Calculated properties

crystal & system & functional & remark & result \\
\hline
anatase TiO$_2$ supercell of 8 formula units with 1 Ga and 1 P substituting for Ti & most stable configuration found, fully relaxed cell & LDA & the same calculation in r2SCAN+rVV10 missed its lab check; these methods wrongly put other TiO2 phases below rutile & energy relative to the rutile phase 22.0 meV per formula unit \\
oxygen interstitial (O_i) in amorphous In-Ga oxide with In:Ga = 2:1 & at a site where it rests at charge 0 as a peroxide ion, with O bonded to Ga at 2.14 Å, In at 2.24 Å, In at 2.44 Å, and O bonded to Ga at 2.05 Å, In at 2.23 Å, In at 2.40 Å, In at 2.63 Å & HISS & a learned potential made the glass; not checked against measurements, and a related check on crystals missed; a single hole may be bound too weakly; one site in one model & transition level below conduction band (0/-1) 1.35 eV; transition level below conduction band (-1/-2) 2.10 eV; transition level above valence band (0/-1) 2.12 eV; transition level above valence band (-1/-2) 1.38 eV \\
gas-phase reaction Al(CH2CHCH2)Cl2 → AlCl2 + CH2CHCH2 & - & a collision-limit estimate on r2SCAN-D4//PBE0-D3(BJ) with Lindemann falloff & not checked against measurements & log10 of an upper bound on the rate constant in s⁻¹ (300 °C, in 100 Pa of N2) -4.3 \\
the reaction AlH2(Me-amd)* → AlH2* + Me-amd* on Al/Ni-terminated NiAl(110) & Me-amd: N,N'-dimethylacetamidinate & RPBE//rev-vdW-DF2 & - & activation barrier from the adsorbed reactant 1.38 eV; energy of the transition state relative to the gas-phase reactant 0.06 eV \\
gaseous Zn(dmap)2 & dmap: 1-dimethylamino-2-propoxo & PBE0-D3(BJ) & - & dipole moment 3.75 D; HOMO energy -6.10 eV; calculated HOMO-LUMO gap 5.75 eV; zero-point energy 904.5 kJ/mol; standard entropy at 298 K 575 J/(mol K); harmonic wavenumber of the strongest infrared band 3002 cm-1 \\
interstitial H$_2$ molecule in amorphous In-Ga-Zn oxide (In:Ga:Zn = 1:3:2) & mean over near-void sites & DD-PBE0 & a learned potential made the glass; not checked against measurements & lowest single-hop barrier (charge 0, from H2 to one H on metal and a hydroxyl) 0.84 eV; lowest single-hop barrier (charge 0, H2 moves to another place) 0.94 eV \\
bare TiN(100) & reaction Mo(NtBu)2(NMe2)2 → Mo(NtBu)2(NMe2)* + NMe2* (Mo(NtBu)2(NMe2)2 = bis(tert-butylimido)bis(dimethylamido)molybdenum) at a full inhibitor layer of trimethoxy(propyl)silane (bound by Si(nPr)(OMe)3 → SiC5H13O2* + CH3O*; 1.7 per nm²), less one molecule per cell,, 1.78 nm² cell, gas at 10 Pa & transition-state theory on r2SCAN+rVV10 & not checked against measurements; from a constrained structure, not a true saddle; with estimated vibrations & log10 of the prefactor of the reaction from the adsorbed state in s⁻¹ (250 °C) 13.1; log10 of the rate constant of the reaction from the adsorbed state in s⁻¹ (250 °C) -2.0 \\
amorphous hydrogenated silicon carbide (a-SiC:H) containing 42 at.% hydrogen (Si$_{40}$C$_{44}$H$_{60}$ model) & reaction Si-H + H2 → Si-H + H2 of one molecule with one Si-H bond, at one 1.5 Å bond picked as typical, with the attacked Si bonded to 1 H and 3 C, and the leaving H to 1 Si, with the molecule beside it, before it reacts & r2SCAN+rVV10 & the glass is a bond-switching model & distance from the attacked Si to the leaving H 1.49 Å; distance from the attacked Si to the molecule's attacking H 3.38 Å; distance from the molecule's attacking H to the transferred H 0.74 Å; distance from the leaving H to the transferred H 1.76 Å \\